Within r2SCAN on r2SCAN+rVV10 geometries, a surface Zr atom (bonded to 6 O, and to O of the adsorbate; 1.8 Å below the adsorbate-free surface's top heavy atom) beside reacted H2O2 (split into HO2 (on Zr) and H (on O)) on hydroxylated m-ZrO$_{2}$(-111) at a bridging OH coverage of 4.5 nm⁻² (coverage 0.75 × 10¹⁴ cm⁻²) (remark: other products may be lower) is found to have a Bader charge of Zr (ground state) of 2.63 e and a Bader charge of Zr (with the core hole, counting its charge) of 2.67 e. Within r2SCAN, substitutional Zr on the Ru site in amorphous Ru$_{50}$Ta$_{50}$ (average over sites) (remark: a learned potential made the glass) is found to have a Bader charge of Zr of 1.25 e, a Bader volume of Zr of 13.1 Å³, a magnetic moment of Zr of 0.0 μB and a distance from Zr to its nearest atom of 2.58 Å. Within r2SCAN, Ga replacing Hf (GaHf) in HfZrO$_{4}$ [Pc] (-1 charge state, polar o-phase, Hf and Zr ordered on alternate (001) planes) is found to have a Bader charge of Zr (one atom 3.3 Å from the defect's centre) of 2.67 e, a Bader charge of Zr (mean over 2 atoms 3.4 Å from the defect's centre) of 2.67 e, a Bader charge of Hf (one atom 3.5 Å from the defect's centre) of 2.66 e, a Bader charge of Zr (mean over 2 atoms 3.6 Å from the defect's centre) of 2.67 e, a Bader charge of O (one atom 3.6 Å from the defect's centre) of -1.32 e and a Bader charge of Hf (one atom 3.7 Å from the defect's centre) of 2.66 e. single Zr atom on suspended single-layer 1H-TaS$_{2}$ with one V_S in the top face (adatom arriving from the upper side, at its relaxed position) was studied in rev-vdW-DF2, where its Bader charge of Zr equals 1.16 e, its Hirshfeld moment of Zr equals 0.00 μB, its net spin moment equals 0 μB, its shortest Zr-S distance equals 2.43 Å and its shortest Zr-Ta distance equals 2.84 Å. Within r2SCAN on r2SCAN+rVV10 geometries, a Zr atom (bonded to 4 Cl, and to N of the surface) of intact adsorbed ZrCl4 on clean TiN(100) slab (coverage 0.86 × 10¹⁴ cm⁻²) is found to have a Bader charge of Zr (ground state) of 2.08 e, a Bader charge of Zr (with the core hole, counting its charge) of 1.73 e and an adsorbate's gain of Bader electrons with the core hole (which overstates the charge transfer) of 1.24. Within r2SCAN, P replacing Si (PSi) in zircon (ZrSiO$_{4}$) (charge +1, atom: Zr with 8 O at 2.12 to 2.36 Å, 3.0 Å from the defect) is found to have a Bader charge of Zr (ground state) of 2.75 e and a change in the Bader charge of Zr (from the perfect crystal) of 0.00 e. Within r2SCAN on r2SCAN+rVV10 geometries, a Zr atom (in C9H24N3Zr; bonded to 3 N, and to 3 O of the surface) of reacted Zr(NEtMe)4 (split into C9H24N3Zr (on O and Si) and C3H8N (on Si)) on dried amorphous SiO2, with strained, exposed Si and 1.4 free OH per nm² (coverage 0.69 per nm²) (remark: one small patch, and a learned potential made the glass; the surface is metastable, as it has a lower form; other products may be lower) is found to have a Bader charge of Zr (ground state) of 2.47 e, a Bader charge of Zr (with the core hole, counting its charge) of 2.41 e and an adsorbate's gain of Bader electrons with the core hole (which overstates the charge transfer) of 0.31. Zr solute atom at an Rh lattice site, coherent TB on (111), in Rh [Fm-3m] was studied in r2SCAN, where its Bader charge of Zr (on the site nearest the fault plane) equals 1.71 e, its distance from Zr to its nearest atom (on the site nearest the fault plane) equals 2.719 Å, its Bader charge of Zr (far from the fault) equals 1.72 e, its distance from Zr to its nearest atom (far from the fault) equals 2.71 Å and its relaxation volume (far from the fault) equals 6.2 Å³. Substitutional Zr solute on the In site at the (0001) deformation fault (I2) in InN [P6$_{3}$mc] (charge state +1) was studied in r2SCAN, where its Bader charge of Zr (on the site nearest the fault plane) equals 2.30 e, its distance from Zr to its nearest atom (on the site nearest the fault plane) equals 2.089 Å, its Bader charge of Zr (far from the fault) equals 2.31 e and its distance from Zr to its nearest atom (far from the fault) equals 2.083 Å. Within r2SCAN, a Zr atom (bonded to 6 O at 2.04 to 2.45 Å and 1 Pt at 2.81 Å; 2.8 Å into the amorphous ZrO2 from the electrode's outer plane) in a stack of ZrO$_{2}$ (amorphous) between the (111) faces of two platinum electrodes (remark: one small model of the interface) is found to have a Bader charge of Zr (ground state) of 2.54 e and a gain of electrons on the atom with a core hole (in the bands within about 1 eV of the Fermi level) of 0.18. A Zr atom (bonded to 4 N, and to O of the surface) of intact adsorbed Zr(NMe2)4 on amorphous InGaZnO$_{4}$ with 6.9 OH groups/nm² (coverage 0.86 × 10¹⁴ cm⁻²) was studied in r2SCAN on r2SCAN+rVV10 geometries (remark: one small patch, and a learned potential made the glass; the surface is metastable, as it has a lower form; at best metastable, as a reacted form is lower), where its Bader charge of Zr (ground state) equals 2.41 e, its Bader charge of Zr (with the core hole, counting its charge) equals 2.31 e and its adsorbate's gain of Bader electrons with the core hole (which overstates the charge transfer) equals 0.20. Within r2SCAN, amorphous Ta$_{36}$Si$_{14}$N$_{50}$ with one added Zr atom (relaxation started from the biggest holes in the network, averaged over sites) (remark: a learned potential made the glass) is found to have a Bader charge of Zr (at the easiest hop's saddle) of 1.97 e, a Bader volume of Zr (at the easiest hop's saddle) of 13.1 Å³, a magnetic moment of Zr (at the easiest hop's saddle) of 0.0 μB and a distance from Zr to its nearest atom (at the easiest hop's saddle) of 2.09 Å.